Computed values

Within DFT-r2SCAN, Sc3ZrRu2 in P4/mmm is found to have a theoretical E_gap of 0.00 eV.

Sc₂SnAs in #63 was studied in DFT-r2SCAN, where its theoretical E_gap equals 0.00 eV.

Within DFT-r2SCAN, Ca₂Cu₃Al in #194 is found to have a bare conduction-electron plasma energy E_p of 3.92 eV, a smallest eigenvalue of the unscreened plasma frequency tensor of 3.42 eV, an energy of the lowest plasmon mode of 12.16 eV, a negative of the ratio of the real to the imaginary part of the permittivity at 633 nm of 0.62, a solar absorptance of an opaque sample of 30 % and a visible transmittance T_vis at a film thickness of 10 nm of 32 %.

Within DFT-r2SCAN, Mg₃InGaO₆ in #160 is found to have a theoretical E_gap of 2.84 eV.